First-principles data

* monoclinic TiMoSe4 (space group Cm), ultrathin sheet, 4 layers: r2SCAN+D3(BJ)-ATM work function 5.84 eV
* rhombohedral CoNi2Zn (space group R-3m), (10-10) surface plane, 5.1 Å film: DFT-r2SCAN work function 4.49 eV